Computed values

underdense amorphous InGaZnO₄ of density 4.75 g/cm³, O atom (bonded to 2 In and 1 Zn; 3.56 Å from the defect) at interstitial H (charge +1; as a hydroxyl; nearest metals In at 2.6 Å, In at 2.6 Å, In at 3.0 Å, Ga at 3.0 Å and Zn at 3.3 Å); HSE06 on r2SCAN geometries (remark: such values missed their lab check; a learned potential made the glass); quadrupole coupling C_Q of ¹⁷O: 5.17 MHz